Simulation summary

| compound | space group | method | cell volume per atom [Å^3/atom] |
|---|---|---|---|
| BaRhSn | P2₁/c, No. 14 | r2SCAN | 29.3 |